DFT results

h-boron nitride (initial space group P63/mmc) was studied in HSE06, where its calculated E_g equals 5.48 eV. In experiments on BN (P63/mmc), the band gap is 6.0 eV (hexagonal, direct).
zinc-blende BeSe in F-43m (+1.5% shear strain between [001] and [110]) was studied in PET-OMat-S (machine-learned potential), where its directionally averaged lattice thermal conductivity κ_L at 300 K equals 106.3 W/m-K and its average lattice thermal conductivity of the isotopically pure crystal at 300 K equals 260.6 W/m-K.
Within PBEsol+D3(BJ)-ATM, MgB2GeN4 in I-42m (at 16 GPa) (remark: without LO-TO splitting) is found to have a top zone-centre optical mode of 984 1/cm.
Within MACE-MPA-0 (machine-learned potential), ZnInGaTeS3 in P1 is found to have a G_VRH of 21.09 GPa, a Young's modulus E in the Hill approximation of 53.80 GPa, a maximum phonon frequency at Γ (simulation cell) of 306.5 1/cm, an alloy formation enthalpy from the I-4 parent compounds ZnInGaTe4 and ZnInGaS4 of 28.26 meV per atom, a Poisson's ratio (Hill) of 0.275 and an isotropic aggregate V_P of 3.970 km/s.